First-principles data

[r2SCAN+D4] H₅O₂Cl₃ (P2/m): volume = 14.8 Å³ per atom
[r2SCAN] Os₂ReScB₂ (P6̄2m): density = 14.65 g/cm³, energy above competing phases = 45 meV/atom, cohesive energy = 7.18 eV/atom, states at Fermi level = 0.46 per eV per atom
[HSE06] 6R-lead(II) iodide (R3̄m): calculated least direct gap = 2.95 eV [measured: PbI2 (hexagonal, P-3m1): band gap 2.3 eV (300 K, direct)]
[HSE06 with spin-orbit coupling] TlAgTe2 (I-42d): narrowing of HSE06's band gap by spin-orbit coupling = 0.07 eV
[r2SCAN] Al₇Be₂Pt₆ (P3̄m1): net magnetic moment = 0.00 μB per atom
[r2SCAN+U] Sr2FeGaO5 (Ima2), element: O: calculated band gap once filled with O = 2.17 eV
[r2SCAN+rVV10] gamma-germanium selenide (P6₃mc): formation energy = -0.24 eV per atom [measured: GeSe (Pnma): formation enthalpy -50.3 kJ/mol (298.15 K)]
[PBE] FeK₂Cl₆ (Fm3̄m): largest atomic moment = 1.82 μB, magnetisation = 0.10 T, size of the spin polarisation at Fermi level = 100 %, lead of parallel spins over the best other order = 4 meV per magnetic atom
[r2SCAN] UBC (uranium borocarbide) (Pnma): density = 11.81 g/cm³, energy above competing phases = 21 meV/atom, cohesive energy = 6.92 eV/atom, states at Fermi level = 0.67 per eV per atom
[r2SCAN] Cd₄Ca₃Si₂ (Imm2): formation energy = -0.35 eV per atom
[HSE06] KSbO₂ (C2/c): calculated least direct gap = 2.82 eV
[r2SCAN] CoMnLu (Imma): largest atomic moment = 3.23 μB, magnetisation = 0.95 T, size of the spin polarisation at Fermi level = 54 %, lead of parallel spins over the best other order = 38 meV per magnetic atom
[r2SCAN] C₂NCl₅ (P2₁/m): density = 1.64 g/cm³, energy above competing phases = 182 meV/atom, cohesive energy = 3.33 eV/atom
[HSE06] Fr3Bi2Cl9 (R3m): calculated band gap = 4.13 eV
[r2SCAN+rVV10] ThOTe (thorium oxytelluride) (P4/nmm): density = 9.58 g/cm³, energy above competing phases = -97 meV/atom, cohesive energy = 6.86 eV/atom [measured: density 9.72 g/cm³ (PbFCl type, X-ray density, X-ray diffraction)]
[r2SCAN] ZrPbS₂ (P6₃/mmc), spin-unpolarized: formation energy = -1.27 eV per atom